CuZn2GaTe4 [I-42m], temperature: 900, carriers: holes, doping: 19; r²SCAN; AMSET hole mobility along the second-best axis at 900 K: 28 cm2/V·s; Fröhlich scattering fraction for holes in the impurity-free crystal at 900 K: 91 %; polar optical phonon scattering rate of holes in the pure crystal at 900 K: 91.9 per ps; μh (p = 10¹⁹ cm⁻³, 900 K, AMSET): 25 cm2/V·s; AMSET electrical conductivity at 900 K for a hole concentration of 10¹⁹ cm⁻³: 39 S/cm; p-type PF_max (AMSET, best axis, 900 K): 22.2 μW/(cm K²)